Computed values

- As2Te2S (No. 12): MGGAC electron effective mass m* 0.28 mₑ
- In5Al(010) surface (No. 65), film thickness 13.2 Å: HSEsol (remark: doubtful: it includes the strain energy of another functional's geometry) E_surf 0.53 J m⁻²
- TiTaRuCo (No. 47), tantalum-site manganese, 1-in-8 replacement: DFT (r2SCAN) substitution energy E_sub -0.20 eV
- Ga4SnSb2Te (No. 121), tellurium-site phosphorus, 1-in-4 replacement: PET-MAD-S 1.6 (machine-learned potential) substitution energy E_sub 0.18 eV
- Sc4C3 (No. 220), scandium-site tellurium, 1-in-16 replacement: DFT-PBEsol calculated maximum bandgap in the neighbourhood of the Fermi energy 0.482 eV, calculated HOMO-LUMO gap 0.000 eV
- Hf2RhAu3 (P4mm): PET-OMat-S (machine-learned potential) E_f -0.70 eV per atom
- Ta5W4Pt (P4/mmm): PET-OMat-S (machine-learned potential) volume 17.1 Å³/atom
- Zn12Sb5As3O24 (No. 1): optB86b-vdW hole conductivity effective mass (directional harmonic mean) 2.949 mₑ
- Ni3Ti-type TiPt3, platinum-site hafnium (site 1 of 2), 1-in-24 replacement: r2SCAN+SOC electronic DOS in a window of about ±0.4 eV centered on the Fermi energy 0.540 states/eV per atom
- Ba2La2CoTe2O12 (No. 148), neutral missing oxygen atom (next to 1 Te), vs. pure elements, 38 atoms/cell: DFT (r2SCAN) formation energy 2.71 eV
- IrCoGe2 (No. 225): PET-OMat-S (machine-learned potential) (remark: without LO-TO splitting) top zone-centre optical mode 178 cm-1
- Pb2HgO2Cl2 (C2/m), (110) surface, 3.7 Å film: DFT (r2SCAN) average nearest-neighbor distance ⟨d_NN⟩ 2.276 Å, height difference between the highest and lowest nuclei in the film 2.100 Å, minimum distance between any two atoms 1.969 Å
- BeAg2I4(101) surface (No. 121), film thickness 11.2 Å: HISS electron affinity 2.79 eV
- LiGaSi(110) surface (No. 216), film thickness 22.6 Å: DFT (LDA) (remark: doubtful) work function Φ 4.29 eV
- TiW3N4 (No. 44), neutral missing nitrogen atom (next to 2 Ti and 4 W), cell size N_atoms = 32: HSEsol electronic DOS in a window of about ±0.4 eV centered on the Fermi energy 0.280 states/eV per atom
- Ba3MgAg2 (P4/mmm), (110) surface, 8.6 Å film: DFT (r2SCAN) (remark: doubtful) electronic DOS in a window of about ±0.2 eV centered on the Fermi energy 1.078 states/eV per atom
- CoPt2Ni (No. 166): MACE-MPA-0 (machine-learned potential) (remark: without LO-TO splitting) top zone-centre optical mode 228 cm-1
- CaCuAl(100) surface (No. 62), film thickness 3.5 Å: DFT-PBEsol (remark: doubtful) electronic DOS in a window of about ±0.2 eV centered on the Fermi energy 0.614 states/eV per atom
- La4YGa5 (No. 123): DFT-PBEsol calculated bandgap energy 0.00 eV
- Mg5Zn (No. 155), zinc-site aluminum, 1-in-8 replacement: HISS electronic DOS in a window of about ±0.4 eV centered on the Fermi energy 0.286 states/eV per atom
- EuIr2 (No. 227): MACE-MPA-0 (machine-learned potential) volume 18.7 Å³/atom
- TaPd2 (No. 71), tantalum-site indium, 1-in-9 replacement: PET-OMAD-S (machine-learned potential) substitution energy E_sub 0.51 eV
- Fe2PtPdNi2 (P4/mmm), (110) surface, 11.1 Å film: PET-OMat-S (machine-learned potential) E_surf 2.00 J m⁻²
- Ti6CuAl5 (Cmmm): HSE12 electronic DOS in a window of about ±0.4 eV centered on the Fermi energy 0.556 states/eV per atom